DFT results

We ran r²SCAN on Ga2AsSb (P3m1) and found that its atomic volume is 25.8 Å^3/atom.

When Cr3Ge (Pm-3m) is calculated with PET-OMat-S (machine-learned potential), the formation energy from the elements is 0.11 eV atom⁻¹.

When ScBN2 (P-6m2) is calculated with LDA, the atomic volume is 12.9 Å^3/atom.

We ran PET-OMat-S (machine-learned potential) on MnFe2Co3 (Cmmm) and found that its formation energy from the elements is -0.06 eV atom⁻¹.

We ran r²SCAN on PtPd3CuAl3 (P4mm) (remark: doubtful: it includes the strain energy of another functional's geometry) and found that its formation energy from the elements is -0.78 eV atom⁻¹.

We ran GGA-PBEsol on LuSi2NbO8 (I-4m2) and found that its compression modulus is 219 GPa.

When WSiC2 (P3m1) (+2.25% biaxial strain in the (0001) plane, other dimensions held) is calculated with LDA (VWN), the N(E) within ~0.2 eV of E_F is 0.257 states/eV per atom and the avg. Fermi velocity v_F is 4.595 10⁵ m/s.

We ran PBE+D3(BJ) on β-NaS (+3% biaxial strain in the (0001) plane, other dimensions held) (remark: doubtful) and found that its direction-averaged hole mass m_h (harmonic mean) is 0.983 mₑ.